DFT results

According to HSE06 hybrid DFT, pyrochlore Pt2Y2O7 has a calculated smallest direct gap of 3.791 eV.

At the DFT (PBE) level, karrooite (MgTi2O5) in Cmcm (-1% biaxial strain in the (001) plane) shows a calculated smallest direct gap of 2.931 eV. Experiment gives unstrained MgTi2O5 (pseudobrookite, Cmcm) a band gap of 3.4 eV.

According to HSE06 hybrid DFT, sulvanite NbCu3Te4 in No. 215 has a calculated smallest direct gap of 2.027 eV.

According to GW (G₀W₀@PBEsol), Ge2SeTe in Pmn21 (+3.38% shear strain between [001] and [010]) has a calculated smallest direct gap of 0.868 eV.

At the HSE06@PBE level, AlB3N4 in Amm2 shows a calculated smallest direct gap of 4.374 eV.

According to GFN1-xTB (tight binding), Ge2Si3 in No. 166 (+3% biaxial strain parallel to (11-20)) has a calculated smallest direct gap of 0.412 eV.

According to DFT (PBE), ZnBa2TeO6 in No. 225 (remark: doubtful) has a calculated smallest direct gap of 0.438 eV.

According to PBE0@PBE, a two-dimensional structure of tungsten molybdenum selenide (WMoSe4) (strained +1% along both in-plane axes) has a calculated smallest direct gap of 2.535 eV.

At the HSEsol level, Ga2AlSb3 in P3m1 (+2% biaxial strain in the (10-10) plane) shows a calculated smallest direct gap of 0.668 eV.

According to AM05, Al5P4As in No. 8 has a calculated smallest direct gap of 1.762 eV.

At the optB88-vdW level, cesium zirconium tungsten chloride (Cs2ZrWCl6) in No. 164 shows a calculated smallest direct gap of 0.436 eV.

At the DFT-LDA level, AlB2N3 in No. 186 (-0.5% biaxial strain parallel to (0001)) shows a calculated smallest direct gap of 4.842 eV.

According to DFT-LDA, yttrium scandium aluminum nitride (YSc2Al2N5) in No. 166 has a calculated smallest direct gap of 1.302 eV.

At the DFT (PBEsol) level, TiSi2O6 in No. 21 (fixed GeSi2O6 cell) (remark: doubtful) shows a calculated smallest direct gap of 4.527 eV.

According to GW (G₀W₀@PBE), CdMgSSe in No. 25 (-1% biaxial strain parallel to (001)) has a calculated smallest direct gap of 2.781 eV.

At the DFT-LDA level, tantalum niobium oxide (TaNbO5) in No. 10 (-0.5% biaxial strain parallel to (100)) shows a calculated smallest direct gap of 1.652 eV.